formula  symmetry  system  method  remark  result
HfO2  Pca21  C on O's site next to Zr on Hf's site, charge +1, spin 1/2, on the O site with 4 Hf at a mean 2.18 Å, about C1 symmetry, nucleus: Hf with 6 O at 2.05 to 2.24 Å and 1 C at 2.36 Å, 2.36 Å from the atom with the most spin  r2SCAN on HSE06 geometries  the electron may be partly the host's own  net spin on the atom (in its Voronoi cell) 0.053 electrons
amorphous-phase TiO₂  -  reaction Ti-O + CH3OH → Ti-OCH3 + H-O of one molecule with one Ti-O bond, at a single Ti–O bond (length 1.93 Å) picked for a low-lying product, the Ti attacked having 5 O bonded and the O leaving having 2 Ti, angled 155° to the bond, TS  r2SCAN+rVV10  a learned potential made the glass; other bonds change too; the attacked bond doesn't fully break  imaginary wavenumber with the rest of the glass held still 887 cm-1; distance from the attacked Ti to the leaving O 2.12 Å; distance from the attacked Ti to the molecule's O 2.12 Å; distance from the molecule's O to the transferred H 1.18 Å; distance from the leaving O to the transferred H 1.27 Å
2H-aluminum nitride  -  Hᵢ-B(Al) associate, charge 0, spin 1/2, about Cs symmetry, nucleus: Al with 4 N at 1.88 to 1.92 Å and 1 B at 2.46 Å, 2.46 Å from the atom with the most spin, mean of 2 alike  r2SCAN on HSE06 geometries  this charge is never the stable one; the isotropic part lacks core polarization  isotropic ²⁷Al hyperfine coupling a -10.3 MHz; axial ²⁷Al hyperfine coupling b (A∥ = a + 2b) 4.62 MHz
bare NiAl(110)  -  C atom (in a molecule with no bond to the surface; bonded to 3 C and Pt) of intact adsorbed Pt(MeCp)Me3, coverage 1.08 per nm²  PBEsol ΔSCF on r2SCAN+rVV10 geometries  not checked against measurements; a charge-transfer final state, so the main line may lie higher  core-level C 1s binding-energy shift (relative to C bonded to 3 C and Pt in gaseous Pt(MeCp)Me3, after adding the adsorbate-free surface's work function) -0.75 eV
Ga-Zn-O in the amorphous phase (Ga:Zn at. ratio 1:5)  -  Zn atom (bonded to 4 O; 3.26 Å from the defect) at an O vacancy (charge 0; the missing O was bonded to 4 Zn; nearest metals Zn at 1.5 Å, Zn at 1.8 Å, Zn at 1.9 Å, Zn at 2.5 Å and Zn at 3.3 Å)  r2SCAN  such values missed their lab check; a learned potential made the glass  quadrupole coupling C_Q of ⁶⁷Zn -21.1 MHz; field-gradient asymmetry η 0.60
pristine (110) facet of Nb  -  ordered monolayer of the thiol C18H38S (R-SH → RS* + ½ H2, R = octadecyl), 5.21 molecules/nm², 2 per cell  rev-vdW-DF2  not checked against measurements  reaction energy per molecule (from the uncoated surface and the gas, negative if favourable) -4.02 eV; reaction energy per area (from the uncoated surface and the gas, negative if favourable) -20.9 eV/nm²; work function of the uncoated surface 4.68 eV
In-Zn-O in the amorphous phase (In:Zn at. ratio 1:2)  -  O atom (bonded to 2 In and 1 Zn; 2.76 Å from the defect) at interstitial H (charge +1; as a hydroxyl; nearest metals Zn at 2.4 Å, Zn at 2.5 Å, Zn at 2.6 Å, In at 2.7 Å and Zn at 3.0 Å)  r2SCAN  such values missed their lab check; a learned potential made the glass  quadrupole coupling C_Q of ¹⁷O 4.36 MHz; field-gradient asymmetry η 0.45
Mo substituted on the Co sublattice at the Si-terminated CoSi₂(111) ‖ N-terminated WC-type TaN(0001) coincidence interface  -  substitutional solute on the Co sublattice at 1.0 Å from the interfacial plane, 0.86 nm² per solute, 7:12 supercell matching, rotation 10.9°, in-plane strain in TaN of -2.2% and -2.2%  r2SCAN  not checked against measurements; an idealized interface, with no sites tried inside the TaN; a lower structure may exist; the clean interface may be only metastable  segregation energy from its most stable form, off the lattice sites beside an empty Co site, in bulk CoSi2 (negative if bound) -2.14 eV